Computed values

Fe3Pt, (111) film, about 9 Å thick, with Os for the outermost Fe / GGA-PBEsol / net spin moment: 0.91 μ_B/atom